Calculated properties

At the r2SCAN+rVV10 level, the F-43m AlAs(110)/C2 BaTi2O5(10-1) interface shows a work of separation of 1.28 J/m2, a minimum atom–atom distance between film and substrate of 1.82 Å and an interface dipole of 1.06 eV.

According to r2SCAN+rVV10, the Fm-3m LaMg3(111)/P63/mmc WS2(0001) interface (remark: this method failed a lab check: work of separation) has a work of separation of 1.06 J/m2.

According to r2SCAN+rVV10, the Fm-3m NbC(100)/C2/m Ni3Sn4(001) interface, lattice match 2 has a work of separation of 1.71 J/m2, a minimum atom–atom distance between film and substrate of 1.94 Å and a ΔΦ (NbC relative to Ni3Sn4) of -0.693 eV.

At the r2SCAN+rVV10 level, the P-4m2 InGaP2(100) [zincblende (110)]/I-42d CuGaSe2(110) interface shows a work of separation of 1.49 J/m2, a minimum atom–atom distance between film and substrate of 2.21 Å and an interface dipole of 0.0742 eV.

At the r2SCAN+rVV10 level, F-43m ZnS(110) on I4/mmm Sr2ZnN2(001), fit 2 shows a work of separation of 0.670 J/m2, a minimum atom–atom distance between film and substrate of 1.93 Å and an interface dipole of 1.99 eV.

According to r2SCAN+rVV10, the P63/mmc K3Sb(0001)/I41/amd CaCrO4(110) interface has a work of separation of 0.772 J/m2, a minimum atom–atom distance between film and substrate of 2.53 Å and an interface dipole of -2.98 eV.

According to r2SCAN+rVV10, the Fm-3m LiCl(100)/P212121 BaSiO3(001) interface has a work of separation of 0.618 J/m2, a minimum atom–atom distance between film and substrate of 1.83 Å and an interface dipole of 0.992 eV.

According to r2SCAN+rVV10, the Pm-3m ScRh3(100)/I-4 Cu2ZnSnS4(100) interface (remark: this method failed a lab check: work of separation) has a work of separation of 2.96 J/m2.

At the r2SCAN+rVV10 level, the F-43m GaSb(110)/P63/mmc MoTe2(0001) interface shows a work of separation of 0.236 J/m2, a minimum atom–atom distance between film and substrate of 3.74 Å and an interface dipole of -0.0136 eV.

According to r2SCAN+rVV10, Ag(001) on a TeO2(101) substrate (remark: this method failed a lab check: a work of adhesion's change between two substrates) has a work of separation of 0.610 J/m2, an adhesion energy Wad (capped at twice the metal's surface energy) of 0.607 J/m2 and a contact angle of 122 deg.

According to r2SCAN+rVV10, the R-3c Al2O3(01-12)/R-3m B(01-12) interface has a work of separation of 2.80 J/m2, a minimum atom–atom distance between film and substrate of 1.48 Å and an interface dipole of -1.94 eV.

At the r2SCAN+rVV10 level, the Pbcm TlF(100)/R-3c Al2O3(11-23) interface shows a work of separation of 1.21 J/m2, a minimum atom–atom distance between film and substrate of 1.71 Å and an interface dipole of -0.861 eV.

According to r2SCAN+rVV10, the P63/mmc Ti(10-10)/Pm-3m BaZrO3(100) interface (remark: this method failed a lab check: work of separation) has a work of separation of 2.58 J/m2.

At the r2SCAN+rVV10 level, the Fm-3m NaF(100)/Fm-3m Cs2SnCl6(100) interface shows a work of separation of 0.135 J/m2, a minimum atom–atom distance between film and substrate of 2.94 Å and an interface dipole of 0.131 eV.

At the r2SCAN+rVV10 level, the Pm-3m TaIr3(111)/R-3c Al2O3(0001) interface (remark: this method failed a lab check: work of separation) shows a work of separation of 1.97 J/m2.

At the r2SCAN+rVV10 level, the Fm-3m ThO2(110)/P63/mmc WS2(0001) interface shows a work of separation of 0.453 J/m2, a minimum atom–atom distance between film and substrate of 3.11 Å and an interface dipole of -0.371 eV.